{"compound": "Na3HoTm2S6", "space_group": "C2/m", "method": "r2SCAN", "m_e* along a [mₑ]": 0.48, "electron effective mass along b [mₑ]": 0.48, "effective electron mass along c* [mₑ]": 0.73}